[DD-RSH-CAM] 2H-tungsten disulfide in #194, lanthanum at the tungsten position (La_{W}): shortest La–S separation, defect charge 0 = 2.67 Å, displacement of La from the lattice site in charge state 0 = 0.01 Å, shortest La–S separation, defect charge -1 = 2.68 Å, displacement of La from the lattice site in charge state -1 = 0.01 Å, shortest La–S separation, defect charge -2 = 2.67 Å, displacement of La from the lattice site in charge state -2 = 0.02 Å